Interstitial H in TbNi2B6 (space group Immm) was studied in DFT (PBEsol) (remark: 4f moments left out), where its binding energy of one added H atom equals -1.04 eV, its volume that one added H atom takes up equals 2.6 Å³ and its change of the cell's net moment with one H atom added equals 0.00 μB.
Interstitial H in ZrTa4C5 (space group I4/m) was studied in r2SCAN meta-GGA, where its binding energy of one added H atom equals -1.79 eV, its volume that one added H atom takes up equals 3.9 Å³ and its change of the cell's net moment with one H atom added equals 0.00 μB.
Within r2SCAN meta-GGA, a H interstitial in ReAlSi (space group P4/nmm, no. 129) is found to have a binding energy of one added H atom of -1.58 eV, a volume that one added H atom takes up of 3.3 Å³ and a change of the cell's net moment with one H atom added of 0.00 μB.
A H interstitial in Ca5Pd2Sb (space group I4/mcm, no. 140) was studied in r2SCAN meta-GGA, where its binding energy of one added H atom equals 0.97 eV, its volume that one added H atom takes up equals -3.9 Å³ and its change of the cell's net moment with one H atom added equals 0.00 μB.